DFT results

DFT-r2SCAN gives KCmS4 (space group P4/nbm) a m_h (∥ ab) of 0.44 m_e.
DFT-r2SCAN gives MgZr4Pd (space group P4/mmm, #123) a Zr–Pd nearest-neighbor distance of 2.91 Å, a Zr–Zr nearest-neighbor distance of 3.12 Å and a Mg–Zr nearest-neighbor distance of 3.16 Å.
DFT-r2SCAN predicts that Zr6Zn5Ga (space group Immm, #71) has an interband part of Im ε(ω) at a photon energy of 0.5 eV of 25, an interband part of Im ε(ω) at a photon energy of 0.75 eV of 30, an interband part of Im ε(ω) at a photon energy of 1 eV of 26, an interband part of Im ε(ω) at a photon energy of 1.25 eV of 23, an interband part of Im ε(ω) at a photon energy of 1.5 eV of 23 and an interband part of Im ε(ω) at a photon energy of 2 eV of 29.
r2SCAN+rVV10 predicts that KYCuSe3 (space group P21/m, #11) has an orbital-resolved DOS at E_F for Y 4d (eV⁻¹ per Y atom) of 0.12, an orbital-resolved DOS at E_F for Cu 3d (eV⁻¹ per Cu atom) of 0.85 and an orbital-resolved DOS at E_F for Se 4p (eV⁻¹ per Se atom) of 0.79.